Computed values

With DFT-PBE, we obtain for v_Si[0] (next to 4 Si) in Sn₃Si₅ in P-43m (32-atom supercell) a calculated gap between filled and empty levels of 0.000 eV.
Calculations on Sn₃Ge₅ in P3m1 with optB86b-vdW yield a calculated gap between filled and empty levels of 0.000 eV.
With r²SCAN+rVV10, we obtain for Te_Ge[0] (site 3 of 4) in SnGe₄SeTe₄ in Cm (30-atom supercell) a calculated gap between filled and empty levels of 0.000 eV.
Calculations on SiGe in P63mc with GFN1-xTB (tight binding) yield a calculated gap between filled and empty levels of 0.000 eV.
Calculations on S_As in B₂AsSb in R3m (S doping level: 14.3%) with DFT-PBE yield a calculated gap between filled and empty levels of 0.000 eV.
With rev-vdW-DF2, we obtain for WMoSTe₃ in P3m1 (+2.4% biaxial strain in the (0001) plane, indexed on the ordered cell) a calculated gap between filled and empty levels of 0.000 eV.
Calculations on Hᵢ[0] in ScCu₃In₂O₆ in C2/m (36-atom supercell) with PBE0 yield a calculated gap between filled and empty levels of 2.340 eV, a net spin moment of the cell of 1 μB and a largest spin moment on one atom of 0.235 μB.
With DFT (r2SCAN), we obtain for B_C in SnSi₂CGe₂ in P3m1 (site fraction 1/4) a calculated gap between filled and empty levels of 0.000 eV.
With DFT-PBEsol, we obtain for Bi_Sn in SnSiO₄ in Cmmm (site fraction 1/8) a calculated gap between filled and empty levels of 0.000 eV.
With DFT-PBEsol, we obtain for Sb_Sn in SnSi₃ in P-4m2 (site fraction 1/8) a calculated gap between filled and empty levels of 0.000 eV.
Calculations on v_Mn[0] in Na₂Mn₂AsSb in P4mm (24-atom supercell) with DFT-PBEsol (remark: doubtful: the moment doesn't fit the electron count, so bands are partly filled on this k-mesh) yield a calculated gap between filled and empty levels of 0.000 eV.
With HSE06@PBE, we obtain for v_Mo[0] (site 1 of 4) in Mo₄Se₃S₅ in Cm (24-atom supercell) a calculated gap between filled and empty levels of 0.128 eV.